## rhombohedral ordered Mg0.4Cd0.6S0.6Se0.4 [R3m], ε_biax = +1.5% in the (0001) plane
HSE03 results
calculated smallest valence-to-conduction band gap at the same k-point: 1.775 eV

## hexagonal ZrAuAl [P6_3/mmc], uniaxial strain ε = -3% along [11-20]
PET-OMAD-S (machine-learned potential) results
min. optical phonon freq. at Γ (imag. as negative): -76.45 cm-1